r2SCAN meta-GGA run on tetragonal ordered PtNiGe0.5Si1.5 (P4mm, #99), (001)-plane biaxial strain: +2% finished: theoretical band gap = 0.00 eV
AM05 run on PdCoOS (R3m), +1.2% uniaxial strain along [0001] finished: energy relative to the unstrained cell = 2.251 meV/atom, uniaxial stress, positive in tension = 4.558 GPa
GGA-PBE run on monoclinic ordered Ba0.5Sr0.5Hf0.5Ti0.5O3 (Cm, #8), -2% [001] uniaxial strain (remark: doubtful) finished: hole mass (harmonic mean over directions) = 1.266 m_e
revPBE run on hexagonal ordered Hf0.5Zr0.5 (P-6m2, #187), (0001)-plane biaxial strain: +2% finished: density of states within about 0.2 eV of the Fermi level = 0.891 states/eV per atom, mean Fermi velocity = 3.299 10⁵ m/s, energy relative to the unstrained cell = 9.807 meV/atom, mean in-plane stress, positive in tension = 3.413 GPa